First-principles data

RPBE//rev-vdW-DF2 run on H-transfer step from adsorbed CH3OH to the Co(0001) surface, CH3OH* → CH3O* + H* (remark: not checked against measurements) finished: reaction energy (each species adsorbed separately) = -0.53 eV
rev-vdW-DF2 on r2SCAN+rVV10 geometries run on SiN:H (amorphous, H content 20 at.%, model Si44N62H26), reaction Si-H + CH3OH → Si-OCH3 + H2 of one molecule with one Si-H bond, one 1.47 Å bond taken as typical, bond lengths at the attacked Si: 1.47 Å to H and 1.70, 1.73, 1.78 Å to N, outgoing H attached to 1 Si (remark: the same calculation in r2SCAN+rVV10 missed its lab check on reaction energies; the glass is a bond-switching model) finished: reaction energy (from the free gas and the empty glass, with the by-product removed to the gas, negative if favourable) = -0.54 eV
rev-vdW-DF2 run on CH3NCH2* dissociation to CH3NCH* + H* over Si-terminated HfSi(210) (lattice constants b < c < a) (remark: not checked against measurements) finished: reaction energy (each species adsorbed separately) = 0.09 eV
HSE06-D3(BJ)//r2SCAN+rVV10 run on otherwise H-covered (0001) surface of 4H-SiC, reaction SiH4(g) → SiH3* + H* (dissociative adsorption) at two neighbouring top atoms (bare Si and bare Si), 0.98 nm² surface cell (remark: not checked against measurements; its electronic state is in doubt) finished: reaction energy (from the separated reactants to the product) = -3.36 eV
RPBE//rev-vdW-DF2 run on reaction of adsorbed WCl with adsorbed H to give adsorbed W and adsorbed HCl on the Si-terminated (112) surface of tetragonal WSi2 (remark: this method puts whole depositions too far uphill) finished: reaction energy (each species adsorbed separately) = 2.82 eV
RPBE//rev-vdW-DF2 run on H-transfer step from adsorbed CH2OH to the Mo(111) surface, CH2OH* → CHOH* + H* (remark: not checked against measurements) finished: reaction energy (each species adsorbed separately) = 0.00 eV
r2SCAN+rVV10//rev-vdW-DF2 run on the reaction SiN(C(CH3)(NCH(CH3)2))(CH(CH3)2)* → iPr-amd* + Si* on Ni-terminated δ-Ni2Si(100) (axes b < a < c), iPr-amd: N,N'-diisopropylacetamidinate (remark: not checked against measurements; the surface itself rearranges) finished: reaction energy (each species adsorbed separately) = 0.26 eV
rev-vdW-DF2//r2SCAN+rVV10 run on bare Ru(0001), reaction Ta(NMe2)5 → Ta(NMe2)4* + NMe2* (Ta(NMe2)5 = pentakis(dimethylamido)tantalum) at a full inhibitor layer of acetylacetone (enol) (bound by Hacac → C5H7O2* + ½ H2; 2.5 per nm²), less one molecule per cell,, 1.57 nm² cell (remark: not checked against measurements; a product has no bond to the surface, and might desorb) finished: reaction energy (from the separated reactants to the adsorbed products) = 0.23 eV
RPBE//rev-vdW-DF2 run on CH3CHCHN(CH2)CH2(a) → CH2CHCHN(CH2)CH2(a) + H(a) on the Si-terminated (111) face of NiSi2 (remark: not checked against measurements) finished: reaction energy (each species adsorbed separately) = 0.68 eV
r2SCAN+rVV10 run on H-covered Si0.5Ge0.5(001), 2×1 reconstructed, reaction H* + H* → H2(g) (recombinative desorption) at neighbouring atoms of two dimers in one row (Si-H and Si-H), 2.46 nm² surface cell (remark: not checked against measurements; one random arrangement of the alloy) finished: reaction energy (to the separated products) = 2.34 eV, reaction energy (to the adsorbed products, before desorption) = 2.30 eV, desorption energy of the gaseous product = 0.04 eV
rev-vdW-DF2//r2SCAN+rVV10 run on amorphous HfO2 surface bearing 6.7 OH groups per nm², reaction nPrCOOH → C4H7O2* + H* (by O-H scission; nPrCOOH = butanoic acid), 1.19 nm² supercell (remark: not checked against measurements; one patch of a glass that a learned potential made; other bonds change too) finished: reaction energy (from the separated reactants to the adsorbed products) = -1.45 eV
RPBE//rev-vdW-DF2 run on H–N bond cleavage in adsorbed NH, leaving H* and N*, on θ-CuAl2(001) with Al termination (remark: not checked against measurements) finished: reaction energy (each species adsorbed separately) = 0.58 eV
optB88-vdW//rev-vdW-DF2 run on bond cleavage in MoO2NCl* yielding MoO2N* and Cl* on the Mo/N-terminated (001) facet of β-phase Mo2N (remark: this method puts whole depositions too far uphill) finished: reaction energy (each species adsorbed separately) = -0.19 eV
optB88-vdW//r2SCAN+rVV10 run on bare tungsten(110), reaction [C4H12NSi]* + Mo(NtBu)2(NMe2)2 → NMe2* + [C4H12NSi]Mo(NtBu)2(NMe2)* (Mo(NtBu)2(NMe2)2 = bis(tert-butylimido)bis(dimethylamido)molybdenum) at a full inhibitor layer of bis(dimethylamino)dimethylsilane (bound by SiMe2(NMe2)2 → SiC4H12N* + C2H6N*; 1.3 per nm²), 1.48 nm² supercell (remark: not checked against measurements) finished: reaction energy (from the separated reactants to the adsorbed products) = 0.20 eV
optB88-vdW//r2SCAN+rVV10 run on amorphous Si3N4 film surface with NH2 and NH site densities of 4.3 and 4.3 nm⁻², respectively, reaction GeH4 → GeH3* + H* (with the H going to the surface's N, opening one of the surface's Si-N bonds), 1.16 nm² supercell (remark: not checked against measurements; its edge-sharing tetrahedra may be unusually reactive; one patch of a glass that a learned potential made; the slab has a lower form) finished: reaction energy (from the separated reactants to the adsorbed products) = -0.09 eV
ωB97M-V//r2SCAN+rVV10 with a CCSD(T) cluster correction run on amorphous SiO2 with 4.1 OH groups per square nanometer, reaction O-H* + (O)2Si(OEt)2* → (O)3Si(OEt)* + EtOH (later ligand exchange; following O-H* + Si(OEt)4 → O-Si(OEt)3* + EtOH and then O-H* + O-Si(OEt)3* → (O)2Si(OEt)2* + EtOH; the grafted Si is bonded to two O of the surface), 1.45 nm² surface cell (remark: not checked against measurements; may be largely strain; one patch of a glass that a learned potential made) finished: reaction energy (to the separated products) = 1.71 eV, reaction energy (to the adsorbed products, before desorption) = 0.92 eV, desorption energy of the gaseous product = 0.79 eV
r2SCAN+rVV10//rev-vdW-DF2 run on Ir(cyclo[CCHCHCHCH])* → Ir* + cyclo[CCHCHCHCH]* on Al/Ir-terminated IrAl(110) (remark: this method puts whole depositions too far uphill) finished: reaction energy (each species adsorbed separately) = 1.41 eV
RPBE//rev-vdW-DF2 run on CH3CH2CH3_ad → CH3CHCH3_ad + H_ad on TiSi2(021) (C49 phase, Si termination, axes b > c > a) (remark: not checked against measurements) finished: reaction energy (each species adsorbed separately) = 0.16 eV
r2SCAN+rVV10//rev-vdW-DF2 run on decomposition of chemisorbed or physisorbed C2H2 to surface-bound CHC and H on N/Ti-terminated TiN(100) (remark: not checked against measurements) finished: reaction energy (each species adsorbed separately) = 0.32 eV
HSE06-D3(BJ)//r2SCAN+rVV10 run on H/Si(001)-(2×1) with one subsurface Ga atom under the active site, reaction H* + H* → H2(g) (recombinative desorption) at neighbouring atoms of two dimers in one row (Si-H and Si-H), 2.36 nm² surface cell (remark: not checked against measurements; its electronic state is in doubt) finished: reaction energy (to the separated products) = 1.33 eV, reaction energy (to the adsorbed products, before desorption) = 1.25 eV
RPBE//rev-vdW-DF2 run on the reaction Ta(HI)(NH)* → Ta(NH)* + HI* on N-terminated ε-TaN(10-11) (remark: this method puts whole depositions too far uphill) finished: reaction energy (each species adsorbed separately) = 0.04 eV
optB88-vdW//rev-vdW-DF2 run on the reaction Zr(MeCp)* → Zr(cyclo[C(CH2)CHCHCHCH])* + H* on Si-terminated ZrSi2(021) (axes c < a < b) (remark: this method puts whole depositions too far uphill) finished: reaction energy (each species adsorbed separately) = -0.06 eV
r2SCAN+rVV10//rev-vdW-DF2 run on reaction cyclo[CCHCHCHCHCH]* → CHCHCHCHCHC* on Ru/Si-terminated CsCl-type RuSi(110) (remark: not checked against measurements) finished: reaction energy (each species adsorbed separately) = 0.95 eV
PBE0-D3(BJ) on r2SCAN+rVV10 geometries run on glassy Y2Si2O7, reaction Si-O + H2O → Si-OH + H-O of one molecule with one Si-O bond, at a representative 1.62 Å Si–O bond, with the attacked Si coordinated by 4 O, and the leaving O by 1 Si and 2 Y at 96° and 122° to that bond (remark: the same calculation in r2SCAN+rVV10 missed its lab check on reaction energies; a learned potential made the glass; other bonds change too; the search is unsure in glasses with a metal; the molecule splits at another bond first; the attacked bond doesn't fully break) finished: reaction energy (from the free gas and the empty glass, negative if favourable) = 0.97 eV